{"formula": "AlTa₃C₂ MAX phase", "xc": "r2SCAN with spin-orbit coupling", "electronic band gap (r2SCAN meta-GGA, SOC included) [eV]": 0.00}